crystal; system; method; remark; ¹⁷O C_Q [MHz]
amorphous In-Ga-Zn oxide (In:Ga:Zn = 1:3:2); "O atom (bonded to 1 In, 1 Ga and 1 Zn; 2.28 Å from the defect) at an O vacancy (charge +2; the missing O was bonded to 3 Ga; nearest metals Ga at 1.9 Å, Ga at 1.9 Å, Ga at 2.4 Å, Zn at 2.7 Å and Zn at 3.1 Å)"; LAK on r2SCAN geometries; "such values missed their lab check; a learned potential made the glass; the sign means little, as η is near 1"; 5.08